DFT results

According to DFT-PBEsol, AuAgGeO₂ (C2/c) (using the AgAuSnO₂ cell parameters) has a theoretical band gap of 1.1 eV.
According to WC, Ti₄Si₃Ge (P2/m) (+1.5% [100] uniaxial strain) has a volume per atom of 15 Å^3/atom.